Computed values

Ti₂CN (space group R3m), at the lattice parameters of Hf₂CN
functional: PBEsol
resistivity at 300 K: 28.9 μΩ cm

Al₂RhTi (space group P4/mmm)
functional: PBEsol
resistivity at 300 K: 24.2 μΩ cm

C54 TiSi₂ (space group Fddd), +0.75% uniaxial strain parallel to [010]
functional: PBEsol
resistivity at 300 K: 11.2 μΩ cm
experiment: unstrained TiSi2 (C54, Fddd): resistivity 18 μΩ cm

Sc3In (space group Pm-3m)
functional: PBEsol
resistivity at 300 K: 73.8 μΩ cm

L12 AlZr₃, under 2 GPa pressure
functional: PBEsol
resistivity at 300 K: 30.2 μΩ cm
experiment: AlZr3 (Pm-3m) at ambient pressure: resistivity 93 μΩ cm (293 K)

D022 Al₃Ti, -2% uniaxial strain parallel to [110]
functional: PBEsol
resistivity at 300 K: 9.1 μΩ cm
experiment: Al3Ti (I4/mmm): resistivity 20 μΩ cm (film, approximate value)

Pd (space group Fm3̄m), +1.5% equibiaxial strain in (001)
functional: PBEsol
resistivity at 300 K: 8.4 μΩ cm
experiment: unstrained Pd (fcc, Fm-3m): resistivity 10.8 μΩ cm (273 K)

hcp Ti, -1.5% equibiaxial strain in (0001)
functional: r2SCAN
resistivity at 300 K: 42.6 μΩ cm
experiment: unstrained Ti (α, hcp, P63/mmc): resistivity 42 μΩ cm (293 K)